| compound | space group | functional | result |
|---|---|---|---|
| Cu13Mg3 | P4mm | r²SCAN | reflectance at 450 nm 46 %; reflectance at 550 nm 71 %; reflectance at 633 nm 85 %; reflectance at 650 nm 87 % |
| KAgLa2Br8 | P2/m | r2SCAN+rVV10 | Vzz(K) -1.08 ×10²¹ V/m²; K quadrupolar asymmetry parameter ηQ 0.57; K quadrupolar coupling constant CQ (absolute value) 1.58 MHz; highest K NQR frequency 0.832 MHz; Vzz(Ag) 6.28 ×10²¹ V/m²; Ag quadrupolar asymmetry parameter ηQ 0.10 |
| Al7V8 | P4_2/mnm | r²SCAN | net magnetic moment μ 0.0 μB per atom |
| Zr2HfB6 | P6/mmm | r²SCAN | Vzz(Hf) 10.3 ×10²¹ V/m²; Hf quadrupolar asymmetry parameter ηQ 0.00; Hf quadrupolar coupling constant CQ (absolute value) 840 MHz; highest Hf NQR frequency 180 MHz; Vzz(Zr) 4.25 ×10²¹ V/m²; Zr quadrupolar asymmetry parameter ηQ 0.00 |